Calculated properties

[r2SCAN+rVV10] Na4CeAc3S8 (#166): average volume per atom = 26.3 Å3/atom
[r2SCAN+U+rVV10 shifted to the HSE06 gap] MnBrCl (C2/m): long-wavelength refractive index = 1.89, optical permittivity ε_opt = 3.56, RI at 589 nm = 1.92, long-wavelength birefringence = 0.045, birefringence at a wavelength of 589 nm = 0.050, Abbe's number = 34